Simulation summary

crystal; system; method; remark; first vertical ionization energy [eV]; ionization energy (adiabatic, cation rearranged) [eV]
gaseous Mg(OH)(dmap); name: (1-dimethylamino-2-propoxo)(hydroxo)magnesium; PBE0-D3(BJ)//ωB97X-D3(BJ); not checked against measurements; 8.51; 7.84